A neutral S vacancy defect (site 1 of 3) in platinum sesquisulfide (Pt$_2$S$_3$) (R-3m, rhombohedral) (supercell size: 30 atoms) was studied in r²SCAN+D3(BJ), where its average outward displacement of the defect's nearest neighbors equals -0.002 angstrom and its largest displacement of a host atom equals 0.068 angstrom.

A neutral Sb vacancy defect (next to 2 Al and 4 In) in In$_3$AlSb$_4$ (P-1, triclinic) (supercell size: 32 atoms) was studied in DFT (r2SCAN), where its average outward displacement of the defect's nearest neighbors equals 0.227 angstrom and its largest displacement of a host atom equals 0.318 angstrom.

A neutral Pd-on-As antisite defect in BaLaPd$_2$As$_2$ (P-3m1, trigonal) (supercell size: 24 atoms) was studied in DFT (r2SCAN), where its average outward displacement of the defect's nearest neighbors equals 0.112 angstrom and its largest displacement of a host atom equals 0.113 angstrom.

Within DFT (r2SCAN), a neutral Ag vacancy defect (next to 11 Ag and 1 Rh) in RhAg$_8$ (I4/mmm, tetragonal) (supercell size: 27 atoms) is found to have an average outward displacement of the defect's nearest neighbors of -0.026 angstrom and a largest displacement of a host atom of 0.058 angstrom.